Within r2SCAN, Ba1 In1 Rh1 Sr2 (space group No. 123) is found to have an interband imaginary permittivity ε″ at 3 eV of 8.3 and an interband imaginary permittivity ε″ at 5 eV of 4.1.

Br8 Ce1 Rb1 Sn2 (space group No. 2) was studied in HSE06, where its calculated minimum direct band gap equals 3.83 eV.

Al4 Sc5 Ti1 (space group No. 123) was studied in r2SCAN, where its density of states at the Fermi level equals 0.48 per eV per atom.

Within r2SCAN, Ga2 Hf6 Rh1 (space group No. 189) is found to have an EFG tensor eigenvalue Vzz for Rh of 19.6 ×10²¹ V/m², an electric field gradient asymmetry η at the rhodium nucleus of 0.00, an EFG tensor eigenvalue Vzz for Ga of 9.97 ×10²¹ V/m², an electric field gradient asymmetry η at the gallium nucleus of 0.00, a magnitude of CQ(Ga) of 41.2 MHz and a highest pure quadrupole resonance frequency of gallium of 20.6 MHz.